Computed values

DFT (PBEsol) predicts that InGa2PBi2 (#119) ((001) in-plane biaxial strain of +3%) has a mean atomic volume of 30.0 A^3/atom.